First-principles data

Crystal  Case  Functional  Remark  Vacuum-referenced Ge 3d5/2 core-level binding energy calibrated against one experimental peak [eV]  Ge 3d5/2 core-level shift with respect to the substrate line [eV]
Cl–Ge(100)(2×1) with one Ge–Cl bond per dimer atom  surface Ge atom (bonded to Cl and 3 Ge; 2.0 Å below the surface's top heavy atom; one of 8 alike)  HSE06 ΔSCF on r2SCAN+rVV10 geometries  a 3p hole stands in for the 3d one  35.89  0.53